{"compound": "Hf2ZrGeO8", "space_group": "I-42m", "method": "G0W0 from r²SCAN", "electron energy at the onset of rapid impact ionization from G0W0 [eV]": 9.2, "onset energy of fast impact ionization for holes (G0W0) [eV]": 17.1, "G0W0 electron lifetime at 15 eV above the CBM [fs]": 1.27, "one-shot GW band gap adopted for the impact-ionization rate calculation [eV]": 6.50}